Ti5Sn3O in P63/mcm / r2SCAN meta-GGA / density of states within about 0.4 eV of the Fermi level: 0.654 states/eV per atom
Ti2Pd2Sn in R-3m, (10-11) surface plane, 3.7 Å film / r2SCAN+SOC / surface energy: 1.75 J/m²
NbSn2PtS8 in P2/m / HSE06+D3(BJ) (remark: doubtful: it includes the strain energy of another functional's geometry) / formation energy: -0.64 eV per atom
FeNi9Zn2 in P4/mmm / BEEF-vdW / density of states within about 0.4 eV of the Fermi level: 0.985 states/eV per atom / spin polarisation near the Fermi level: -41.66 % / largest spin moment on one atom: 2.755 μB
AlB2 in P6/mmm, O substituting for B, 1 in 36 / DFT-LDA (remark: doubtful: it includes the strain energy of another functional's geometry) / substitution energy: -0.52 eV
Hf6FeSe2 in P31m, Vac_{Hf} (q = 0) defect (14-fold site), 27-atom cell, from the pure elements / HSE06 hybrid DFT (remark: doubtful: it includes the strain energy of another functional's geometry) / formation energy: 2.28 eV
ScIrCoSn in F-43m / r2SCAN+rVV10 / magnetic moment: 0.27 μB per atom
Mg2Ni4C in I41/amd, (001) surface plane, 11.2 Å film / DFT (PBEsol) / density of states within about 0.2 eV of the Fermi level: 0.734 states/eV per atom